## ordered In0.8Al0.2P0.2As0.8 (R3m), uniaxially strained by -3% along [11-20]
r²SCAN+rVV10 results
volume: 26.1 Å³ per atom

## Ni9Cu2Ag (C2/m)
r2SCAN results
magnetic moment: 0.51 μB per atom

## CoRh (Amm2)
HSE12 results
remark: doubtful: the cell isn't fully relaxed
density of states within about 0.2 eV of the Fermi level: 0.302 states/eV per atom
spin polarisation near the Fermi level: -44.56 %
largest spin moment on one atom: 2.461 μB

## ZrPt2Se4Te2 (P-3m1)
HSE06 results
density of states within about 0.2 eV of the Fermi level: 0.157 states/eV per atom

## L12 TiPd3, -1.5% isotropic strain within the (111) plane
r2SCAN results
lowest optical phonon at the zone centre (negative if imaginary): 137.2 cm⁻¹

## Mg3Zn2Se5 (R-3m)
PBEsol results
elastic Debye temperature: 336.4 K

## ordered Ga0.75Al0.25As0.75Sb0.25 (R3m)
LDA results
formation energy: -0.29 eV per atom

## Bi3InO (Pm-3m)
MACE-MPA-0 (machine-learned potential) results
lowest optical phonon at the zone centre (negative if imaginary): -32.64 cm⁻¹

## La4Pd3O8 (I4/mmm)
HSE06 results
theoretical band gap: 0.00 eV

## BiAlO3 (Cm)
HSE06 results
density: 7.899 g/cm³
mean distance to the nearest neighbour: 1.903 Å
lattice constant a: 5.151 Å
lattice constant b: 5.131 Å
lattice constant c: 4.520 Å
β of the conventional cell: 92.19 °
experiment: BiAlO3 (perovskite, R3c): density = 8.201 g/cm³ (from unit-cell volume)

## SbRuO3 (R3c)
SOGGA11 results
density of states within about 0.4 eV of the Fermi level: 0.419 states/eV per atom
shear modulus (Hill average): 62.66 GPa
Young's modulus (Hill average): 167.2 GPa
elastic constant C11: 282.5 GPa
elastic constant C12: 205.7 GPa
elastic constant C13: 96.23 GPa

## InSiS3 (P-31m)
vdW-DF3-opt2 results
theoretical smallest direct gap: 1.805 eV

## Cu2ZrS3 (C2/m)
r²SCAN+D3(BJ) results
volume: 18.3 Å³ per atom

## ordered PbSe0.25Te0.75 (P4/mmm), +1.5% isotropic strain within the (110) plane
LC-ωPBE results
theoretical band gap: 4.73 eV

## TiZnSb (P4/nmm)
HSE06 results
volume: 19.3 Å³ per atom

## Sc2Se3 (R-3m)
optPBE-vdW results
theoretical smallest direct gap: 1.804 eV
experiment: Sc2Se3 (Fddd): band gap = 2.13 eV

## Au3Al (P4/mmm)
HSE06 results
formation energy: -0.19 eV per atom

## Hf2SnZrSe8 (P3m1)
vdW-DF-cx results
hole mass (harmonic mean over directions): 0.265 m_e

## Li2AuInCl6 (R3)
PBEsol results
volume: 21.5 Å³ per atom

## Rb2InBiBrCl5 (P1)
PBEsol results
static dielectric constant: 15.5

## LaZnGe (P6/mmm)
MACE-MPA-0 (machine-learned potential) results
elastic constant C44: 29.99 GPa
Poisson's ratio (Hill average): 0.343
longitudinal speed of sound in a polycrystal: 3.721 km/s
transverse speed of sound in a polycrystal: 1.817 km/s
elastic Debye temperature: 210.5 K

## ordered Cd0.2Hg0.8Se0.6Te0.4 (Imm2), -0.8% isotropic strain within the (001) plane
r²SCAN+rVV10 results
volume: 31.1 Å³ per atom

## K2InH5 (P4/mmm)
LDA results
volume: 15.9 Å³ per atom

## Sr4CdCuP2As2 (Pm)
PBEsol results
lowest optical phonon at the zone centre (negative if imaginary): 43.37 cm⁻¹

## CaGeN (P4/nmm), [001] axis strained by +3%, remaining dimensions unchanged
r2SCAN results
lowest optical phonon at the zone centre (negative if imaginary): 124.5 cm⁻¹

## MgCaO2 (R-3m)
r2SCAN results
lattice constant a: 3.187 Å
lattice constant c: 15.67 Å
density: 3.484 g/cm³
mean distance to the nearest neighbour: 2.222 Å
shortest distance from O to its first shell of neighbours: 2.185 Å
longest distance from O to its first shell of neighbours: 2.332 Å

## ordered Ba0.75Sr0.25O2 (Imm2)
HSE06 results
volume: 20.1 Å³ per atom

## Cs3InP2 (Ibam)
optB86b-vdW results
remark: doubtful: it includes the strain energy of another functional's geometry
formation energy: -0.44 eV per atom

## Mg2Ga2S2Se3 (P-3m1)
MGGAC results
electron effective mass: 0.23 electron masses

## B2PAs (Pmc2_1)
HSE06 results
volume: 12.5 Å³ per atom

## CuAl2-type AgIn2, -1.5% isotropic strain within the (110) plane
PET-OMAD-S (machine-learned potential) results
remark: without LO-TO splitting
highest zone-center phonon: 192 cm⁻¹

## Al2Cu3Ge (R-3m)
PBEsol results
lowest optical phonon at the zone centre (negative if imaginary): -55.31 cm⁻¹